## reaction Rh(acac)(cod)* → Rh(cyclo[CH2CH2CHCHCH2CHCHCH])(acac)* + H* on Rh(111) precovered with 4.5 C2H5 per nm², 1.57 nm² cell, acac: acetylacetonate, cod: 1,5-cyclooctadiene
harmonic transition-state theory on rev-vdW-DF2 results
remark: this method missed its lab check on clean surfaces' barriers; may be too fast, as any rise to the separated fragments isn't counted
log10 of the forward rate constant in s⁻¹ at 200 °C: 5.4
log10 of the forward rate constant in s⁻¹ at 300 °C: 6.6
log10 of the forward rate constant in s⁻¹ at 400 °C: 7.6

## reaction Al(CH3CH(CH2)CH3)(iPr-amd)* → Al(CH3CH(CH2)CH3)* + iPr-amd* on Al/Cu-terminated θ-CuAl2(101), iPr-amd: N,N'-diisopropylacetamidinate
harmonic transition-state theory on r²SCAN+rVV10//rev-vdW-DF2 results
remark: the same calculation in rev-vdW-DF2 missed its lab check on barriers; the barrier may be too low, as DFT didn't follow the whole path
log10 of the forward rate constant in s⁻¹ at 200 °C: -0.9
log10 of the forward rate constant in s⁻¹ at 300 °C: 1.5
log10 of the forward rate constant in s⁻¹ at 400 °C: 3.2
log10(k_rev/s⁻¹) at 300 °C, per site at unit coverages: 4.0

## decomposition of surface-bound Si2H6 to surface-bound SiH3SiH2 and H on Ru(0001) with 11.8 coadsorbed F atoms per nm², supercell area of 1.02 nm²
harmonic transition-state theory on rev-vdW-DF2 results
remark: this method missed its lab check on clean surfaces' barriers; it may split as it lands; the barrier may be too high, as the path starts above the reactants' lowest state; an earlier saddle may be higher
log10 of the forward rate constant in s⁻¹ at 200 °C: 5.5
log10 of the forward rate constant in s⁻¹ at 300 °C: 7.0
log10 of the forward rate constant in s⁻¹ at 400 °C: 8.1

## the reaction Ir(EtCp)(cod)* → Ir(cyclo[CCH2CH2CHCHCH2CH2CH])(EtCp)* + H* on Ir(100), cod: 1,5-cyclooctadiene
harmonic transition-state theory on RPBE//rev-vdW-DF2 results
remark: the reactant is unbound in this method, so this means little
log10 of the forward rate constant in s⁻¹ at 200 °C: 5.0
log10 of the forward rate constant in s⁻¹ at 300 °C: 6.5
log10 of the forward rate constant in s⁻¹ at 400 °C: 7.5

## loss of one O atom from adsorbed CH3CO to the surface, forming CH3C* and O*, on Al-terminated NiAl(100)
harmonic transition-state theory on rev-vdW-DF2 results
remark: this method missed its lab check on barriers
log10 of the forward rate constant in s⁻¹ at 200 °C: 9.6
log10 of the forward rate constant in s⁻¹ at 300 °C: 10.2
log10 of the forward rate constant in s⁻¹ at 400 °C: 10.7
log10(k_rev/s⁻¹) at 300 °C, per site at unit coverages: 2.5

## the reaction SiF4* → SiF3* + F* on Si/Ti-terminated C54-TiSi2(131) (axes a < b < c)
harmonic transition-state theory on RPBE//rev-vdW-DF2 results
remark: DFT didn't follow the whole path
log10 of the forward rate constant in s⁻¹ at 200 °C: 8.0
log10 of the forward rate constant in s⁻¹ at 300 °C: 8.8
log10 of the forward rate constant in s⁻¹ at 400 °C: 9.3
log10(k_rev/s⁻¹) at 300 °C, per site at unit coverages: -1.4
log₁₀ of the surface reaction probability per collision from the gas phase at 300 °C: -6.5

## reaction MoCp(CO)2(NO)* → Mo(cyclo[CCHCHCHCH])(CO)2(NO)* + H* on Mo(110) precovered with 6.8 O per nm², supercell area of 1.75 nm²
harmonic transition-state theory on RPBE//rev-vdW-DF2 results
remark: an adsorbed state may be short-lived; the barrier may be too high, as the path starts above the reactants' lowest state; may be too fast, as any rise to the separated fragments isn't counted
log10 of the forward rate constant in s⁻¹ at 200 °C: -5.0
log10 of the forward rate constant in s⁻¹ at 300 °C: -1.7
log10 of the forward rate constant in s⁻¹ at 400 °C: 0.6

## surface reaction CH3C(CH2)N_ads → CH3C(CH)N_ads + H_ads on NiSi(010) terminated by both Ni and Si atoms (axis convention b < a < c)
harmonic transition-state theory on rev-vdW-DF2 results
remark: this method missed its lab check on barriers
log10 of the forward rate constant in s⁻¹ at 200 °C: 2.3
log10 of the forward rate constant in s⁻¹ at 300 °C: 4.3
log10 of the forward rate constant in s⁻¹ at 400 °C: 5.6
log10(k_rev/s⁻¹) at 300 °C, per site at unit coverages: 4.8